Relaxed structures from a DFT study of cleavage through a sheet of F on Si sites in the (001) plane of MoSi2 (I4/mmm); C11b structure, 2.44 F per nm² or 1 per 4 primitive cells of the plane, neutral cell, cut between atomic planes 1.33 Å apart, with Si outermost on both sides

They can include metastable forms, forms that only their symmetry keeps from distorting, and reference structures, such as a clean host or a free molecule. Many lattices were held, and may come from another functional. Learned potentials proposed many of the starting structures, and made any amorphous part.

A slab (1 F, 12 Mo and 23 Si atoms), relaxed in r2SCAN with the first 12 atoms held:
36
Lattice="6.4041 0 0 0 6.4041 0 0 0 22.9" pbc="T T F"
Si 1.602 1.601 10.159
Si 4.804 1.601 10.159
Si 1.602 4.803 10.159
Si 4.804 4.803 10.159
Mo 0.001 0 11.446
Mo 3.203 0 11.446
Mo 0.001 3.202 11.446
Mo 3.203 3.202 11.446
Si 1.602 1.601 12.734
Si 4.804 1.601 12.734
Si 1.602 4.803 12.734
Si 4.804 4.803 12.734
Si 0.001 3.204 6.358
Si 3.203 3.203 6.355
Si 0.001 6.401 6.357
Si 3.203 6.402 6.357
Mo 1.602 1.601 7.571
Mo 4.805 1.601 7.571
Mo 1.602 4.803 7.576
Mo 4.805 4.803 7.576
Si 0.001 0.002 8.845
Si 3.203 0.001 8.845
Si 0.001 3.2 8.844
Si 3.203 3.201 8.844
Si 0.001 0.037 14.008
Si 3.203 0.004 14.049
Si 0.001 3.243 14.047
Si 3.203 3.162 14.063
Mo 1.567 1.602 15.265
Mo 4.839 1.602 15.265
Mo 1.645 4.775 15.402
Mo 4.762 4.775 15.402
Si 0.001 6.369 16.42
Si 3.203 0.222 16.531
Si 0.001 3.126 16.546
F 3.203 4.039 16.784

A periodic cell of the crystal with a sheet of the guest (1 F, 12 Mo and 23 Si atoms), relaxed in r2SCAN with its height free:
36
Lattice="6.4041 0 0 0 6.4041 0 -1.601 -1.601 11.7823" pbc="T T T"
Si 0.059 0.059 0.657
Si 3.143 0.059 0.656
Si 0.059 3.143 0.656
Si 3.143 3.143 0.657
Mo 4.802 4.802 1.94
Mo 1.602 1.602 1.981
Mo 4.802 1.601 1.951
Mo 1.601 4.802 1.951
Si -0.019 -0.019 3.248
Si 3.221 -0.019 3.25
Si -0.019 3.221 3.25
Si 3.221 3.221 3.251
Si 1.598 1.598 4.593
Si 4.805 1.599 4.587
Si 1.599 4.805 4.587
Si 4.805 4.805 4.583
Mo 0 0 5.87
Mo 3.202 0 5.864
Mo 0 3.202 5.864
Mo 3.203 3.203 5.891
Si 1.608 1.608 7.183
Si 4.796 1.607 7.183
Si 1.607 4.796 7.183
Si 4.797 4.797 7.183
Si 0 0 8.481
Si 3.202 0 8.509
Si 0 3.202 8.509
Si 3.202 3.202 8.571
Mo 1.558 1.558 9.787
Mo 4.846 1.558 9.787
Mo 1.558 4.846 9.787
Mo 4.846 4.846 9.786
Si 0 0 11.086
Si 3.202 0 11.101
Si 0 3.202 11.101
F 3.201 3.201 11.554
